Simulation summary

Cs2Ga18Se19 (space group P-6) | r²SCAN | electronic permittivity: 5.01